FePt₂Ni (No. 156) was studied in LAK, where its magnetic moment per atom equals 1.1 μ_B/atom.
Within PBE+U, CsTl₂FeF₅ (No. 127) is found to have a magnetic moment per atom of 0.4 μ_B/atom.